When aluminum arsenide (#216) (under uniaxial compression along [100], all other stress components relaxed) is calculated with r²SCAN, the [010] lateral strain at a longitudinal compressive strain of 12% is 4.5 %, the [010] lateral strain at a longitudinal compressive strain of 14% is 5.3 %, the [010] lateral strain at a longitudinal compressive strain of 16% is 6.1 %, the [010] lateral strain at a longitudinal compressive strain of 18% is 6.9 %, the [010] lateral strain at a longitudinal compressive strain of 20% is 7.8 % and the [010] lateral strain at a longitudinal compressive strain of 22% is 8.6 %. We ran r²SCAN on NiAl (Pm-3m) (in tension along [210], other stresses relaxed) (remark: past the first instability in r2SCAN) and found that its ε_trans along [001] at ε_axial = +45% is -10.4 %. We ran r²SCAN on BTO (#99) (tetragonal perovskite cell, [111] tension, otherwise stress-free) (remark: in r2SCAN the structure is unstable, or nearly so, even before it's strained; the structure may change to another form before the highest stress) and found that its ε_trans along [1-10] at ε_axial = +8.4% is 2.1 %, its ε_trans along [1-10] at ε_axial = +8.8% is 2.4 %, its ε_trans along [1-10] at ε_axial = +10% is 3.0 %, its ε_trans along [1-10] at ε_axial = +11.2% is 3.5 %, its ε_trans along [1-10] at ε_axial = +11.9% is 3.8 % and its ε_trans along [1-10] at ε_axial = +12.5% is 4.2 %. When cobalt (#194) (under uniaxial tension along [0001], all other stress components relaxed) is calculated with PBEsol, the ε_trans along [2-1-10] at ε_axial = +1% is -0.2 %, the ε_trans along [2-1-10] at ε_axial = +2.5% is -0.5 %, the ε_trans along [2-1-10] at ε_axial = +5% is -0.9 %, the ε_trans along [2-1-10] at ε_axial = +7.5% is -1.3 % and the ε_trans along [2-1-10] at ε_axial = +10% is -1.6 %.